Calculated properties

Task: estimate the PBEsol result for tetragonal CaMgGa2Al (I-4m2, #119).
Answer: intrinsic resistivity at 300 K 12.1 μΩ cm

Q: What does r2SCAN give for rhombohedral CsIrTe2 (R-3m, #166) (uniaxial strain ∥ [0001]: +1.5%)?
A: The mean ε_trans is -0.272 %.

Q: What does HSE06 give for hexagonal SrRhP (P63/mmc, #194)?
A: The calculated band gap Eg is 0.00 eV.

Task: estimate the PET-OMat-S (machine-learned potential) result for orthorhombic Hf2TiCoV4Ge4 (Amm2, #38) (P = 5 GPa).
Answer: softest optical mode frequency at q = 0 (negative if unstable) 65.09 cm-1

Task: estimate the r2SCAN result for Sn2Pb3Si3 (Amm2).
Answer: atomic volume 31.1 A^3/atom

Task: estimate the PBEsol result for orthorhombic Ti2CuAl (Amm2, #38) (remark: without LO-TO splitting).
Answer: maximum zone-center phonon frequency (no LO-TO splitting) 380 cm-1

Q: What does r2SCAN give for rhombohedral Na3Sc2AlSb3H3 (R3, #146)?
A: The hole conductivity effective mass (directional harmonic mean) is 0.838 m₀.

Q: What does HSE06 give for Lu4Ti2MgZnN2 (I4/mmm)?
A: The atomic volume is 18.3 A^3/atom.

Q: What does HSE06 give for Si5C (P3m1) (-0.8% biaxial strain in the (0001) plane)?
A: The atomic volume is 16.4 A^3/atom.

Q: What does HSE06 give for monoclinic Nb4AsP3 (C2, #5) (biaxially strained by -0.75% in the (001) plane)?
A: The atomic volume is 15.9 A^3/atom.

Measurements on Ni3Si (Pm-3m) find a formation enthalpy of -35.5 kcal/mol (298 K).
Q: What does r2SCAN give for L12 trinickel silicide?
A: The ΔHf is -0.44 eV atom⁻¹.

Task: estimate the HSE06 result for tetragonal CdZnGeSe4 (I-4, #82) (uniaxial ε_[100] = +2.4%, ε⊥ = 0).
Answer: calculated band gap Eg 1.78 eV